Simulation summary

With PBE, we obtain for La2FeSnO6 (Fm-3m) (at 10 GPa) a magnetization M of 0.40 μB/atom.

With PBE+U, we obtain for tetragonal Gd₂NiGa₁₀ (I4/mmm) a magnetization M of 0.00 μB/atom.

With LAK, we obtain for orthorhombic WRuIrCo (Pmmm) (at the lattice parameters of NbRuIrCo) a magnetization M of 0.40 μB/atom.

Calculations on tetragonal Gd₂Ir₅NiC₂ (P4/mbm) with PBE+U yield a magnetization M of 1.38 μB/atom.

With PBE, we obtain for rhombohedral Cs₂LiCoF₆ (R3̄m) (+2% (0001) biaxial strain) a magnetization M of 0.40 μB/atom.

Calculations on tetragonal Ni₂SeO₆ (P4₂/mnm) with PBE+U yield a magnetization M of 0.22 μB/atom.

Calculations on an ultrathin sheet of manganese trichloride with LDA+U yield a magnetization M of 0.25 μB/atom.

Calculations on cubic lanthanum orthoferrite (external pressure of 2 GPa) with LAK yield a magnetization M of 0.95 μB/atom. Measurements on LaFeO3 (orthorhombic perovskite, Pnma) at ambient pressure find a saturation moment per atom of 0.0088 μB (single crystal, in a saturating field, weak ferromagnetic moment of canted antiferromagnet, bulk).

With MS2, we obtain for calcite-type manganese(II) carbonate a magnetization M of 0.00 μB/atom.

With LDA (VWN), we obtain for 1T-manganese ditelluride a magnetization M of 0.92 μB/atom.

Calculations on hexagonal V₂WMoS₈ (P6̄m2) (under uniaxial strain of +1% in the [11̄00] direction) with PBE+D3(BJ) yield a magnetization M of 0.13 μB/atom.

Calculations on cubic PtCoAl₂ (Fm3̄m) with PBEsol yield a magnetization M of 0.24 μB/atom.